Simulation summary

With RPBE on r2SCAN+rVV10 geometries, we obtain for single Y atom on freestanding monolayer 1H-MoSe2 with one Mo and its six coordinating Se atoms removed (remark: not checked against measurements; the empty opening is metastable; leaving the opening costs more; this method shows no barrier at that structure) a penetration barrier through the sheet from the landing site of -0.01 eV.
Calculations on Re single atom + V_S(top) + V_S(bottom), nearest pair, in free-standing 1T-TiS2 monolayer with HSE06+rVV10 on r2SCAN+rVV10 geometries (remark: not checked against measurements; the empty opening is metastable; a trap on the path costs more to leave; assumes that the spin changes freely) yield a penetration barrier through the sheet from the landing site of 0.96 eV.